WTeSe [P63mc] by optB86b-vdW → energy of mixing from WTe2 and WSe2 in the P63/mmc structure 25.56 meV/atom
W₂Te₃Se [P3m1] by DFT (LDA) (remark: doubtful: it includes the strain energy of another functional's geometry) → energy of mixing from WTe2 and WSe2 in the P63/mmc structure 21.54 meV/atom